DFT results

PET-MAD-S 1.6 (machine-learned potential) run on Na2Au2TeSe in No. 99 (remark: without LO-TO splitting) finished: maximum zone-center phonon frequency (no LO-TO splitting) = 163 1/cm